Calculated properties

When holes in kiddcreekite (Cu6SnWS8) is calculated with HSE06+SOC, the Seebeck coefficient at 600 K (doping 1e+18 per cm³) is 711 μV/K, the Seebeck coefficient at 600 K (doping 1e+19 per cm³) is 513 μV/K, the Seebeck coefficient at 600 K (doping 1e+20 per cm³) is 316 μV/K and the Seebeck coefficient at 600 K (doping 1e+21 per cm³) is 137 μV/K. When holes in SrTe2 (space group I4/mcm, No. 140) is calculated with HSE06+SOC, the Seebeck coefficient at 900 K (doping 1e+18 per cm³) is 296 μV/K, the Seebeck coefficient at 900 K (doping 1e+19 per cm³) is 339 μV/K and the Seebeck coefficient at 900 K (doping 1e+20 per cm³) is 164 μV/K. We ran DFT-r2SCAN on monoclinic CoGe (space group C2/m) and found that its highest phonon energy is 48 meV. When holes in antifluorite Mg2Sn (space group Fm-3m, No. 225) is calculated with HSE06+SOC, the highest power factor over relaxation time (with a coefficient of at least 100 microvolt per K, 300 K) is 5.6 ×10¹⁰ W/(m K² s), the highest power factor over relaxation time (with a coefficient of at least 100 microvolt per K, 600 K) is 23 ×10¹⁰ W/(m K² s) and the highest power factor over relaxation time (with a coefficient of at least 100 microvolt per K, 900 K) is 49 ×10¹⁰ W/(m K² s).